First-principles data

HSE06 hybrid DFT run on KNa2Au3C6 (C2/m) (remark: doubtful: it includes the strain energy of another functional's geometry) finished: mixing enthalpy with respect to P4/mmm NaAuC2 and P4/mmm KAuC2 = 15.21 meV per atom